Pd5Pt3 (I4/mmm) was studied in SCAN (remark: doubtful: it includes the strain energy of another functional's geometry), where its alloy formation energy referenced to the Fm-3m phases of platinum and palladium equals -42.02 meV/atom.